SnPb3S2SeTe (space group No. 107) was studied in HSE, where its calculated direct band gap equals 0.163 eV.
Within HSEsol+SOC, lead(II,IV) oxide (space group No. 55) (under uniaxial strain of +1% in the [100] direction) is found to have a calculated energy band gap of 1.96 eV. When unstrained Pb3O4 (red lead, P42/mbc) is measured, the band gap is 2.14 eV.
Within HSE, ordered Ge0.5Si0.5O2 (space group No. 109) (under biaxial strain of +3% in the (001) plane, other dimensions fixed) is found to have a calculated energy band gap of 4.65 eV.
Within r²SCAN, Nb2TiZr2N5 (space group No. 160) is found to have a volume of 11.0 Å³ per atom.
Within AM05, LiLuO2 (space group No. 141) (+0.75% biaxial strain parallel to (110)) is found to have a hole effective mass (harmonic mean over directions) of 0.984 m_e, an E_strain of 0.897 meV/atom and a half-trace of the in-plane stress tensor (compression negative) of 1.594 GPa.
Within PET-OMat-S (machine-learned potential), Ti6ZnGa (space group Pm-3) (+3% biaxial strain in the (001) plane) is found to have an E_strain of 22.02 meV/atom and a half-trace of the in-plane stress tensor (compression negative) of 6.576 GPa.
Al3N2As (space group No. 36) (+0.75% biaxial strain parallel to (001)) was studied in r²SCAN (remark: doubtful), where its hole effective mass (harmonic mean over directions) equals 1.029 m_e.
Na2PbSiSe4 (space group No. 121) was studied in WC, where its m_e* equals 0.46 m_e.
C2H6Cl5TaTe (space group Cmc21) (+5.4% shear strain between [010] and [001]) was studied in rVV10, where its calculated direct band gap equals 1.647 eV.
Within r²SCAN, LiRhSe2 (space group No. 164) (at 8 GPa) is found to have a volume of 16.2 Å³ per atom.
ordered Cd0.25Zn0.75O (space group No. 115) (-0.75% biaxial strain parallel to (001)) was studied in r²SCAN, where its reflectance R at λ = 589 nm equals 13.24 %, its refractive index at a wavelength of 589 nm equals 2.000, its k at 589 nm equals 0.470, its refractive index at a wavelength of 193 nm equals 1.907 and its k at 193 nm equals 0.491.
Al2GaP3 (space group Immm) was studied in PET-OMat-S (machine-learned potential), where its volume equals 16.6 Å³ per atom.
CdAl2SnO6 (space group No. 164) was studied in r2SCAN+rVV10 (remark: doubtful: it includes the strain energy of another functional's geometry), where its enthalpy of formation equals -2.34 eV/atom.
Within LDA (VWN), Pb3Cl4Br2 (space group No. 164) is found to have a m_e* of 0.42 m_e.
Within PET-MAD-S 1.6 (machine-learned potential), SrPb5Te6 (space group C2/m) is found to have a volume of 35.5 Å³ per atom.
TaPd (space group No. 129) was studied in PET-OMat-S (machine-learned potential), where its volume equals 16.7 Å³ per atom.